LAK on r2SCAN geometries gives an O atom (bonded to 1 In, 1 Ga and 1 Zn; 2.78 Å from the defect) at interstitial H (charge -1; as a hydroxyl; nearest metals Ga at 2.5 Å, In at 2.7 Å, In at 2.9 Å, In at 2.9 Å and Zn at 3.0 Å) in amorphous InGaZnO4 (remark: such values missed their lab check; a learned potential made the glass; it may ionize in a larger cell; metals trap two of the electrons, and in HSE06 such forms are almost never as stable as charge +1; includes a lasting rearrangement of the glass) a ¹⁷O NMR quadrupolar coupling parameter C_Q of 4.34 MHz.